NbSSe in R3m, sheet, 1 layer
functional: vdW-DF-cx
density of states N(E) averaged over approximately E_F ± 0.2 eV: 0.931 states/eV per atom

Pt2Al3 in P-3m1, (10-10) slab, t_film = 7.3 Å
functional: LDA
density of states N(E) averaged over approximately E_F ± 0.2 eV: 0.264 states/eV per atom